First-principles data

crystal, symmetry, method, a [angstrom], c [angstrom], crystallographic density Dx [g/cm3], ⟨dNN⟩ [angstrom]
Ni₂CuAl₄, "R3m, #160", DFT (r2SCAN), 2.747, 42.52, 5.177, 2.464